{"formula": "KTlCdSnTe4", "sg": "No. 23", "xc": "OFR2", "E_f [eV/atom]": -0.5}
{"formula": "MoPt2Te6", "sg": "No. 12", "xc": "PET-OMat-S (machine-learned potential)", "remark": "doubtful: it includes the strain energy of another functional's geometry", "E_f [eV/atom]": -0.2}
{"formula": "Ag2AsOF5", "sg": "Imm2", "xc": "SevenNet-l3i5 (machine-learned potential)", "E_f [eV/atom]": -1.5}
{"formula": "Al4BP5", "sg": "No. 119", "xc": "LAK", "E_f [eV/atom]": -0.5}
{"formula": "NaLa2TlSe3S", "sg": "No. 1", "xc": "PET-MAD-S 1.6 (machine-learned potential)", "E_f [eV/atom]": -1.9}
{"formula": "Ti6RuTeSe", "sg": "No. 174", "xc": "r2SCAN-L", "E_f [eV/atom]": -0.5}
{"formula": "MgCd2Hg2Se5", "sg": "No. 5", "xc": "DFT (PBEsol)", "remark": "doubtful: it relaxed to a cell whose proportions differ from the given one's by over 8%", "E_f [eV/atom]": -0.5}
{"formula": "MnFe2PdCo2", "sg": "No. 99", "xc": "hybrid DFT (HSE06)", "remark": "doubtful: it includes the strain energy of another functional's geometry", "E_f [eV/atom]": -0.3}